Simulation summary

* Sb$_3$InTe$_6$ (R$\bar{3}$m), ordering with R$\bar{3}$m symmetry, 17% of pairs unlike: N12 mean density of states in a window of roughly ±0.4 eV centred on E$_F$ 0.195 states/eV per atom
* Co$_3$RuNi$_4$Si$_4$ (Cc): r²SCAN+rVV10 (remark: doubtful: the cells may be in different spin or electronic states, so their differences needn't come from the stated change) mean density of states in a window of roughly ±0.4 eV centred on E$_F$ 0.772 states/eV per atom
* CrPt$_2$Cd (P4/mmm), [110] axis strained by +2.4%, remaining dimensions unchanged: r2SCAN meta-GGA mean density of states in a window of roughly ±0.4 eV centred on E$_F$ 0.689 states/eV per atom, largest atomic spin magnetic moment 3.086 μB, elastic strain energy 6.777 meV per atom, uniaxial stress σ (positive in tension) 5.265 GPa
* ordered NiGe$_{1.5}$Si$_{0.5}$ (Aem2), P = 4.5 GPa: v2-sregTM mean density of states in a window of roughly ±0.4 eV centred on E$_F$ 0.348 states/eV per atom
* HfNb$_6$C$_2$N$_5$ (Imm2), P = 4 GPa: HSE06 hybrid DFT mean density of states in a window of roughly ±0.4 eV centred on E$_F$ 0.335 states/eV per atom
* ScPtCo2 (P4/mmm), spins 90° spiral: DFT-LDA mean density of states in a window of roughly ±0.4 eV centred on E$_F$ 1.397 states/eV per atom, largest atomic spin magnetic moment 0.782 μB, energy relative to the state initialized with parallel spins 12.77 meV per Co atom
* Hf2TaVS8 (P3m1): r2SCAN meta-GGA mean density of states in a window of roughly ±0.4 eV centred on E$_F$ 0.332 states/eV per atom, DOS spin polarization near E$_F$ 52.30 %, largest atomic spin magnetic moment 1.299 μB
* ordered TiTa$_{0.5}$Nb$_{0.5}$Co$_6$ (P4/mmm), +0.8% strain applied along the [100] axis: MS1 mean density of states in a window of roughly ±0.4 eV centred on E$_F$ 0.639 states/eV per atom